Simulation summary

BaGa3Al (space group No. 107) | PET-OMAD-S (machine-learned potential) | B_0: 50 GPa
HfZr2TiN4 (space group No. 25) | SevenNet-l3i5 (machine-learned potential) | B_0: 267 GPa
SrMgAuSiGe (space group No. 20) | hybrid DFT (HSE06) | B_0: 67 GPa
PbMg2CdZn2Se6 (space group Cm) | PET-OMat-S (machine-learned potential) | B_0: 36 GPa
ScInSSe (space group No. 160) | PET-OMat-S (machine-learned potential) | B_0: 35 GPa
AgAl6 (space group No. 12) | MACE-MPA-0 (machine-learned potential) | B_0: 83 GPa
Mg2CdZn2Te5 (space group No. 160) | PET-OMat-S (machine-learned potential) | B_0: 37 GPa
TiCu4 (space group I4/m) | PET-OMat-S (machine-learned potential) | B_0: 137 GPa